First-principles data

bare, unpassivated (001) surface of the monoclinic polymorph of HfO₂, surface O atom (bonded to 4 Hf; 2.7 Å below the adsorbate-free surface's top heavy atom) beside reacted XeF2 (split into Xe (on Hf) and 2 × F (on Hf)), coverage = 0.95/nm2 by r2SCAN+rVV10 (remark: the surface is metastable, as it has a lower form; other products may be lower) → shortest O–Hf bond length 2.07 Å, longest O-Hf bond distance 2.42 Å